Computed values

1. zinc-blende BP in F-43m, uniaxial strain ε = -1% along [111]: GFN1-xTB (tight binding) energy relative to the unstrained cell 1.353 meV/atom, uniaxial stress, positive in tension -3.666 GPa
2. Rb2AgMnF6 in Fm-3m: RPBE (remark: doubtful: it includes the strain energy of another functional's geometry) formation energy -2.2 eV per atom
3. Nb3WO8 in C2/m, uniaxial strain ε = -1.5% along [010]: DFT (PBEsol) volume 11 Å³ per atom
4. Sc2InAlGaN5 in Cm, +3% (001) biaxial strain: DFT (PBE) lattice constant a 10.59 Å, lattice constant b 3.206 Å, lattice constant c 7.703 Å, density 5.421 g/cm³, mean distance to the nearest neighbour 2.119 Å, shortest distance from Ga to its first shell of neighbours 2.024 Å